- InAl5N3P3 (space group P3m1), Si substituting for N (site 1 of 3), 1 in 12: MACE-MPA-0 (machine-learned potential) ΔE_sub 4.45 eV
- Y2MnPt3Si4 (space group P-4m2, no. 115), Mn-site Ni (Ni_Mn), 1 out of 4: DFT-HSE06 (remark: doubtful: it includes the strain energy of another functional's geometry) ΔE_sub -8.03 eV
- geikielite (MgTiO3) (space group R-3, no. 148), Mg-site Au (Au_Mg), 1 out of 8: DFT-r2SCAN ΔE_sub 7.94 eV
- Rb2Mg3GeP4 (space group C222), S substituting for P, 1 in 16: DFT-HSE06 ΔE_sub -1.05 eV